Ti4In2C (I41/amd, No. 141) by DFT-LDA -> calculated band gap Eg 0.0 eV
Zn4In4Ga3Ge (P1, No. 1) by r2SCAN meta-GGA -> calculated band gap Eg 0.0 eV
CoCu8 (I4/mmm, No. 139), (110) slab, d_slab = 10.6 Å by HSE06 hybrid DFT -> calculated band gap Eg 0.0 eV
FeCuAs2O6 (R3) by DFT (PBEsol) (remark: doubtful: the gap is so narrow that the bands may be crossed or inverted) -> calculated band gap Eg 0.1 eV
TaSiP, (100) film, roughly 8 angstroms thick, using the ordered phase's crystallographic axes, outermost tantalum atoms replaced by vanadium by PBEsol+SOC -> calculated band gap Eg 0.0 eV
Na2ZrTeO6 (R-3, No. 148), (11-20) slab, d_slab = 8.3 Å by HSE06 hybrid DFT -> calculated band gap Eg 3.7 eV
NaBaSrO6I (F-43m) by DFT-LDA -> calculated band gap Eg 2.6 eV
Bi2Sb4SeTe8 (C2/m), sheet, 1 layer by HSE06+D3(BJ) -> calculated band gap Eg 1.0 eV
HfNbPd, (100) film, approximately 8 Å thick, indexed in the unit cell of the ordered structure by HSE06 hybrid DFT -> calculated band gap Eg 0.0 eV
imiterite (Ag2HgS2), (010) slab, d_slab = 11.8 Å by mTASK -> calculated band gap Eg 1.6 eV
CaCu2Zn2 (I4/mmm, No. 139), (100) slab, d_slab = 8.2 Å by HSEsol -> calculated band gap Eg 0.0 eV
ThIrAl (P-62m, No. 189), (10-10) slab, d_slab = 12.3 Å by DFT (PBEsol) -> calculated band gap Eg 0.0 eV
AgAlSeSO8 (Cm, No. 8) by mBJ -> calculated band gap Eg 3.9 eV
HfZr2 (P6/mmm, No. 191), (10-10) slab, d_slab = 8.6 Å by HSE06 hybrid DFT -> calculated band gap Eg 0.0 eV; vs experiment: bulk HfZr2 (phase not stated): band gap = 0 eV (a metal, no gap)
In2Al (C2/c, No. 15), (001) slab, d_slab = 13.3 Å by HISS -> calculated band gap Eg 0.0 eV
YSI (Pmmn, No. 59), sheet, number of layers: 1 by rVV10 -> calculated band gap Eg 2.7 eV
Ni2CuAl4 (Amm2) by r²SCAN+rVV10 -> calculated band gap Eg 0.0 eV
Ru2IrO6 (P-3m1, No. 164), (10-10) slab, d_slab = 11.9 Å by HSE06 hybrid DFT (remark: doubtful) -> calculated band gap Eg 0.2 eV
La5As4S (I4/mmm), (110) surface, 9.1 Å film by DFT (PBEsol) -> calculated band gap Eg 0.0 eV
PtPd5 (P-6m2) by HSE12s -> calculated band gap Eg 0.0 eV
Mg3NiO4 (Cmmm, No. 65) by DFT-LDA -> calculated band gap Eg 0.8 eV
Al3As2Sb (Pmn21, No. 31), (100) slab, d_slab = 12.4 Å by sX-LDA -> calculated band gap Eg 1.3 eV
TaCrAlC (P63mc, No. 186), (10-10) slab, d_slab = 12.9 Å by HSE06 hybrid DFT -> calculated band gap Eg 0.0 eV
Sn3Mg2Se2Te3 (Immm, No. 71) by TASK -> calculated band gap Eg 0.9 eV
Ru2RhAl3 (P4/mmm, No. 123) by HSE06 hybrid DFT -> calculated band gap Eg 0.0 eV
MoCo2 (Cmcm, No. 63) by r2SCAN meta-GGA -> calculated band gap Eg 0.0 eV
RhSe2O8 (C2/m) by rev-vdW-DF2 -> calculated band gap Eg 0.0 eV
Mg2Zn3Al2 (C2/m, No. 12) by HSE06 hybrid DFT -> calculated band gap Eg 0.0 eV
AuAlS2 (P2/c, No. 13), (010) slab, d_slab = 10.6 Å by HSE06 hybrid DFT -> calculated band gap Eg 2.6 eV
LiYbCu2P2 (P-3m1, No. 164), (10-10) slab, d_slab = 3.4 Å by DFT (PBEsol) -> calculated band gap Eg 0.0 eV
Sc4GeS3 (I4/mmm, No. 139) by DFT (PBEsol) -> calculated band gap Eg 0.0 eV
Hg3S2Se (Cmc21, No. 36) by HISS+SOC -> calculated band gap Eg 0.6 eV